First-principles data

- CCO* dissociation into CO* and C* on Ru(0001): harmonic transition-state theory on rev-vdW-DF2 (remark: this method missed its lab check on barriers) log10 of the forward rate constant in s⁻¹ (200 °C) 9.0, log10 of the forward rate constant in s⁻¹ (300 °C) 9.6, log10 of the forward rate constant in s⁻¹ (400 °C) 10.0, log10 of the backward rate constant in s⁻¹ (300 °C, per site at unit coverages) 3.7